Simulation summary

With r²SCAN, we obtain for the titanium gallium germanide Ti2GaGe (P21/m, no. 11) a volume of 16 Å³ per atom.

With r²SCAN, we obtain for AsHNa2Zn (P21/m, no. 11) a mean electron effective mass of 0.30 electron masses.

Calculations on intermetallic Cu6Zn2Ga (C2/m, no. 12) with r²SCAN yield a permittivity at 633 nm (ε1) of -14 and a permittivity at 633 nm (ε2) of 7.2.

Calculations on AsCu2NaSe4 (I-42m, no. 121) with r²SCAN yield a band centre from the valence band top (filled shells, Se 4p) of -3.24 eV.

Calculations on the barium silver telluride BaAg4Te3 (P4/mmm, no. 123) with r2SCAN+rVV10 yield a field gradient Vzz (Ag) of 1.91 ×10²¹ V/m², a field gradient's asymmetry (Ag) of 0.46, a field gradient Vzz (Ba) of 0.93 ×10²¹ V/m², a field gradient's asymmetry (Ba) of 0.00, a quadrupole coupling size (Ba) of 5.30 MHz and a highest NQR line (Ba) of 2.65 MHz.

With r²SCAN, we obtain for Ba3Rh2Au2 (C2/m) an electrons per atom (filled shells, Ba 5p) of 6.0, a band centre from the Fermi level (filled shells, Ba 5p) of -13.83 eV, an electrons per atom (filled shells, Rh 4d) of 8.6, a band centre from the Fermi level (filled shells, Rh 4d) of -2.15 eV, an electrons per atom (filled shells, Au 5d) of 9.8 and a band centre from the Fermi level (filled shells, Au 5d) of -4.43 eV.

With r2SCAN+U, we obtain for FeAu3O6 (C2/m) a field gradient Vzz (Fe) of 3.86 ×10²¹ V/m² and a field gradient's asymmetry (Fe) of 0.90.

Calculations on the potassium cobalt vanadium chloride KCoVCl6 (C2, no. 5) with r2SCAN+U+rVV10 yield an electron mass (along a) of 7.2 m_e and an electron mass (along b) of 11 m_e.

Calculations on GeP3Y4 (Pm-3m, no. 221) with r²SCAN yield an interband ε2 (3 eV) of 7.1 and an interband ε2 (5 eV) of 8.5.

With HSE, we obtain for LiIO2F2 (Cmcm) a calculated band gap of 5.8 eV.

With r²SCAN, we obtain for Ba3Ag2Zn4 (C2/m) a unscreened plasma energy of free electrons of 3.92 eV, a least unscreened plasma energy over polarisations of 3.46 eV, a lowest plasmon of 7.57 eV, a plasmonic quality −ε1/ε2 at 633 nm of 1.2, a sunlight absorbed by an opaque piece of 31 % and a daylight through a 10 nm film of 46 %.

With r²SCAN, we obtain for Fe14AlGe (Cmmm) a net magnetic moment of 2.2 μB per atom.

With r²SCAN, we obtain for the cesium rubidium silver fluoride Cs3Rb4AgF8 (C2/m, no. 12) an energy above hull of 53 meV/atom, a cohesive energy of 3.54 eV/atom and a density of 4.45 g/cm³.

With r²SCAN, we obtain for intermetallic Nb2MoCo (P4/mmm, no. 123) a mean Bader charge (Nb) of 0.72 e, a mean Bader charge (Mo) of -0.64 e and a mean Bader charge (Co) of -0.80 e.

Calculations on the terbium osmium chloride Tb4OsCl4 (C2/c, no. 15) with r2SCAN+rVV10 yield a distance to the next valence band of 0.01 eV.

Calculations on Gd4N3O (Cmmm, no. 65) with HSE yield a calculated band gap of 0.0 eV.

With r2SCAN+rVV10, we obtain for C10H13NO2S (P-1, no. 2) a distance to the next valence band of 0.19 eV.

With HSE, we obtain for Ac2I2S (R-3m, no. 166) a calculated band gap of 0.0 eV.

Calculations on C6H10Ag2I2N2S2 (P-1) with r2SCAN+rVV10 yield an electrons per atom (filled shells, H 1s) of 0.6, a band centre from the valence band top (filled shells, H 1s) of -6.09 eV, an electrons per atom (filled shells, S 3p) of 4.3, a band centre from the valence band top (filled shells, S 3p) of -2.69 eV, an electrons per atom (filled shells, I 5p) of 5.5 and a band centre from the valence band top (filled shells, I 5p) of -1.66 eV.

With r²SCAN, we obtain for intermetallic MgZr3Zn4 (I4/mmm, no. 139) a states at the Fermi level of 0.34 per eV per atom.

Calculations on intermetallic YHf3Al8 (R3m, no. 160) with r²SCAN yield an electrons per atom (filled shells, Y 4d) of 2.4, a band centre from the Fermi level (filled shells, Y 4d) of -2.25 eV, an electrons per atom (filled shells, Hf 5d) of 3.1, a band centre from the Fermi level (filled shells, Hf 5d) of -2.02 eV, an electrons per atom (filled shells, Al 3p) of 2.3 and a band centre from the Fermi level (filled shells, Al 3p) of -3.90 eV.

With r²SCAN, we obtain for Ca2YSbO6 (R3) an energy above hull of 22 meV/atom, a cohesive energy of 5.71 eV/atom, a density of 4.77 g/cm³ and a formation energy with spin-orbit coupling of -2.919 eV/atom.

Calculations on SrAg2In4 (Pnma) with r²SCAN yield a field gradient Vzz (Sr) of 2.48 ×10²¹ V/m², a field gradient's asymmetry (Sr) of 0.58, a quadrupole coupling size (Sr) of 18.3 MHz and a highest NQR line (Sr) of 2.96 MHz.

With HSE, we obtain for KIn3O2F6 (P-3m1) a calculated band gap of 4.9 eV.

Calculations on MnAgAu2 (P4/mmm) with r²SCAN yield a calculated band gap with spin-orbit coupling of 0.00 eV.

Calculations on Y4BSe2S (I-4m2) with r²SCAN yield a quadrupole coupling size (S) of 2.44 MHz and a highest NQR line (S) of 1.22 MHz.

Calculations on intermetallic Y3CuAl4 (Pmmn, no. 59) with r²SCAN yield an interband ε2 (0.5 eV) of 52, an interband ε2 (0.75 eV) of 52, an interband ε2 (1 eV) of 40, an interband ε2 (1.25 eV) of 27, an interband ε2 (1.5 eV) of 24 and an interband ε2 (2 eV) of 18.

With r²SCAN, we obtain for intermetallic MnPd5Al (P4/mmm, no. 123) a states at the Fermi level of 0.38 per eV per atom.

Calculations on intermetallic Nb2CoIr9 (P4/mmm, no. 123) with r²SCAN yield a plasma frequency of 4.58 eV, a rms Fermi velocity of 4.47 ×10⁵ m/s, a resistivity times mean free path of 11.3 ×10⁻¹⁶ Ω m², a lowest plasma frequency of 3.07 eV, a highest plasma frequency of 5.17 eV and a resistivity times mean free path along best axis of 8.83 ×10⁻¹⁶ Ω m².

Calculations on Mn2O5P (P-1, no. 2) with r2SCAN+U shifted to the HSE06 gap yield a refractive index at long wavelengths of 1.98, an electronic permittivity of 3.92, a refractive index at 589 nm of 2.29, a birefringence at long wavelengths of 0.204, a birefringence at 589 nm of 0.838 and an onset of direct absorption at 1 per μm of 1.84 eV.

With r²SCAN, we obtain for Ca3ScZr2As6 (C2/m) a states at the Fermi level of 0.21 per eV per atom.

With r2SCAN+rVV10, we obtain for the cesium iodide CsI4 (P21/c, no. 14) a formation energy of -0.8 eV per atom.